Simulation summary

When Sr_In in InSiTe3 (P-31m) (1 in 6) is calculated with HSE06+D3(BJ) (remark: doubtful: it includes the strain energy of another functional's geometry), the substitution energy is -1.53 eV.
We ran LAK on neutral V_Si in Ge6SiC (R3m) (32-atom cell, from the pure elements) (remark: doubtful: it includes the strain energy of another functional's geometry) and found that its formation energy is 3.00 eV.
We ran r2SCAN on Nb2Al3 (Fdd2) and found that its density of states within about 0.4 eV of the Fermi level is 0.519 states/eV per atom.
We ran MACE-MPA-0 (machine-learned potential) on Mg8Zn2S8TeSe (Cm) and found that its formation energy is -1.24 eV/atom.
When the (001) surface of Co8Ga (I4/mmm) (7.0 Å film) is calculated with PBEsol, the magnetic moment is 1.41 μB/atom.
When the Ca2ZnNAs(100) surface (P21/m) (6.3 Å film) is calculated with PBEsol, the ionization potential is 2.36 eV.
We ran HSE06 on Cs2Rb2Na4SeS3 (I4mm) and found that its volume is 30.1 Å³/atom.
When the (010) surface of Ti5TaN6 (C2/m) (13.5 Å film) is calculated with r2SCAN+D3(BJ)-ATM+SOC (remark: doubtful: it includes the strain energy of another functional's geometry), the surface energy is 3.06 J/m2.
We ran r2SCAN on the In2MnTeO8(010) surface (Cmmm) (10.4 Å film) and found that its magnetic moment is 0.25 μB/atom.
When Ge_Ti in ordered Hf0.25Zr0.25Ti0.5N (P4/mmm) (1 in 8) is calculated with vdW-DF-C09 (remark: doubtful: it includes the strain energy of another functional's geometry), the substitution energy is 5.27 eV.
We ran HISS on Ta substituting for Rh in NbRh3 (Pm-3m) (16.7% Ta) and found that its density of states within about 0.4 eV of the Fermi level is 0.454 states/eV per atom.
We ran DD-PBE0 on neutral P_Al (site 2 of 4) in Al4N3P (Pm) (32-atom cell) and found that its theoretical widest gap near the Fermi level is 2.064 eV and its theoretical gap between filled and empty levels is 2.064 eV.
We ran HSE06 on neutral N_i in YScHf2P4 (P2/m) (32-atom cell, from the pure elements) (remark: doubtful: it includes the strain energy of another functional's geometry) and found that its formation energy is 0.99 eV.
When ordered W0.5Mo1.5CuAl5 (Cmmm) is calculated with vdW-DF3-opt2, the density of states within about 0.4 eV of the Fermi level is 0.194 states/eV per atom.
We ran PBEsol on the NaBH3(010) surface (P-1) (12.7 Å film) and found that its surface energy is 0.23 J/m2.
When a neutral Pt vacancy in VPtGa (I4mm) (27-atom cell, from the pure elements) is calculated with BEEF-vdW (remark: doubtful: it includes the strain energy of another functional's geometry), the formation energy is 1.71 eV.